DFT results

With DFT-PBEsol, we obtain for the (010) surface of TiNbB2 [Amm2] (8.2 Å film) a density of states within about 0.2 eV of the Fermi energy of 0.719 states/eV per atom.
Calculations on the (010) surface of TaWSi₄ [Cmmm] (thickness t = 4.0 Å) with DFT-PBEsol yield a density of states within about 0.2 eV of the Fermi energy of 1.083 states/eV per atom.
Calculations on HfVS4 [P2/m] with DFT (LDA) yield a density of states within about 0.2 eV of the Fermi energy of 0.584 states/eV per atom, a spin polarization around the Fermi energy of 53.21 % and a highest spin moment of any atom of 0.798 μ_B.
With r2SCAN+rVV10, we obtain for a sheet of TaZrS₄ [P2/m] (1L) a density of states within about 0.2 eV of the Fermi energy of 0.360 states/eV per atom.
With DFT-PBE, we obtain for the (010) surface of HfMoP₂ [Imm2] (thickness t = 8.6 Å) a density of states within about 0.2 eV of the Fermi energy of 0.554 states/eV per atom.
With DFT-PBE, we obtain for the (101) surface of tetragonal YBa₂Cu₃O₆ (thickness t = 7.4 Å) a density of states within about 0.2 eV of the Fermi energy of 0.586 states/eV per atom.
Calculations on ScZn₃ [P6₃/mmc] with DFT-PBEsol yield a density of states within about 0.2 eV of the Fermi energy of 0.470 states/eV per atom.
Calculations on the (11-20) surface of CoAg [P-6m2] (6.8 Å film) with DFT-PBE yield a density of states within about 0.2 eV of the Fermi energy of 1.093 states/eV per atom, a spin polarization around the Fermi energy of -71.33 % and a highest spin moment of any atom of 1.860 μ_B.
With DFT-PBEsol, we obtain for the (010) surface of TiAl₂N₃ [Pmmn] (thickness t = 4.1 Å) a density of states within about 0.2 eV of the Fermi energy of 0.264 states/eV per atom.
Calculations on the (111) surface of L12 CuNi₃ (thickness t = 4.0 Å) with DFT-r2SCAN yield a density of states within about 0.2 eV of the Fermi energy of 0.861 states/eV per atom, a spin polarization around the Fermi energy of -53.37 % and a highest spin moment of any atom of 0.816 μ_B.
Calculations on the (11-20) surface of Ti3NbCN3 [R3m] (6.0 Å film) with DFT-PBEsol yield a density of states within about 0.2 eV of the Fermi energy of 0.480 states/eV per atom.
Calculations on delta-AuSn with DFT-PBEsol yield a density of states within about 0.2 eV of the Fermi energy of 0.334 states/eV per atom and an average v_F of 11.32 10⁵ m/s.
Calculations on a (0001) film of Mn₃Sn (thickness ≈ 8 Å, Ni substituted for the outermost Mn) with DFT-r2SCAN yield a density of states within about 0.2 eV of the Fermi energy of 0.539 states/eV per atom, a spin polarization around the Fermi energy of -2.91 % and a highest spin moment of any atom of 3.190 μ_B.
Calculations on NbW [Cmmm] with AM05 yield a density of states within about 0.2 eV of the Fermi energy of 0.605 states/eV per atom and an average v_F of 7.590 10⁵ m/s.
With revPBE, we obtain for the (110) surface of NiCuSi [F4̄3m] (thickness t = 3.8 Å) a density of states within about 0.2 eV of the Fermi energy of 0.711 states/eV per atom.
Calculations on the (110) surface of β-molybdenum digermanide (thickness t = 4.7 Å) with DFT-PBEsol yield a density of states within about 0.2 eV of the Fermi energy of 1.036 states/eV per atom.
With DFT-PBEsol, we obtain for the (100) surface of CoCu [C2/m] (thickness t = 8.1 Å) a density of states within about 0.2 eV of the Fermi energy of 0.964 states/eV per atom, a spin polarization around the Fermi energy of -61.59 % and a highest spin moment of any atom of 1.635 μ_B.
Calculations on the (11-20) surface of Zr2CN [R-3m] (6.6 Å film) with DFT-PBE yield a density of states within about 0.2 eV of the Fermi energy of 0.519 states/eV per atom.
With DFT (LDA), we obtain for the (111) surface of Tl₂WCl₆ [Fm3̄m] (thickness t = 5.8 Å) a density of states within about 0.2 eV of the Fermi energy of 1.229 states/eV per atom.
Calculations on the (100) surface of W₃Ge₂Si₄ [Fmm2] (thickness t = 6.9 Å) with DFT-PBE yield a density of states within about 0.2 eV of the Fermi energy of 0.697 states/eV per atom.
Calculations on the (010) surface of Ti3SeS2 [Cm] (9.8 Å film) with DFT-r2SCAN yield a density of states within about 0.2 eV of the Fermi energy of 0.535 states/eV per atom.
With DFT-r2SCAN, we obtain for the (010) surface of WMoC [Pna2₁] (thickness t = 6.1 Å) a density of states within about 0.2 eV of the Fermi energy of 0.666 states/eV per atom.
With revPBE, we obtain for a (001) film of Si₂C₃ (thickness ≈ 8 Å, Sn substituted for the outermost Si) a density of states within about 0.2 eV of the Fermi energy of 0.201 states/eV per atom.
Calculations on the (111) surface of bcc Fe [Im-3m] (6.5 Å film) with DFT-PBEsol yield a density of states within about 0.2 eV of the Fermi energy of 1.109 states/eV per atom, a spin polarization around the Fermi energy of -29.63 % and a highest spin moment of any atom of 2.900 μ_B.